DD-r2SCAN + one-dimensional multiphonon theory with HSE06 coupling run on InGaZnO4 [P2/m, monoclinic], v_Zn, cation-ordered cell, M = 1 μB at charge +1, M = 0 μB at charge 0 (remark: one charge is never the lowest (negative U); from an extrapolated curve; such values missed their lab check badly, and real capture can be far faster) finished: direct multiphonon capture cross-section at 300 K (hole capture at charge 0) = 4.8e-15 cm²